First-principles data

At the DFT (PBEsol) level, anatase HfO2 in I41/amd shows a calculated smallest direct gap of 4.645 eV. Experiment gives HfO2 (phase not stated) a smallest direct gap of 5.9 eV.
At the HSE06@PBE level, KZnP in P63/mmc (+1% biaxial strain in the (0001) plane) shows a calculated smallest direct gap of 1.647 eV.
According to PBE0, tetragonal RbKH2 (rubidium potassium hydride) in P4/mmm has a calculated smallest direct gap of 4.573 eV.
According to DFT (PBE), rhombohedral Sc2Ni2SnTe (scandium nickel tin telluride) in R3m (external pressure of 3 GPa) has a calculated smallest direct gap of 0.786 eV.